C1 Ca1 Co1 in No. 2 was studied in r²SCAN, where its distance between the nearest cobalt and carbon atoms equals 1.82 Å and its distance between the nearest calcium and carbon atoms equals 2.53 Å. Sr2Ag9Zn6 in P6/mmm was studied in r²SCAN, where its distance between the nearest silver and zinc atoms equals 2.66 Å and its distance between the nearest strontium and zinc atoms equals 3.29 Å.